First-principles data

[rev-vdW-DF2] ring-closed CCCHCHCHCH adsorbed on the aluminum-terminated (110) face of Al3Ti: shortest C–Al bond length between adsorbate and surface = 1.98 Å, largest C-C bond length inside the adsorbate = 1.43 Å
[PBEsol on r2SCAN+rVV10 geometries] unsupported 6-cation-layer HfO2 (001) slab cleaved from the monoclinic P21/c phase, 2×1 cell, bare, doped with 2 Al for Hf and 1 O vacancy per 53 Å² cell, dopants in the second cation layer (remark: the same calculation in r2SCAN+rVV10 missed its lab check): segregation energy relative to the film center (negative = favorable) = -0.360 eV per Al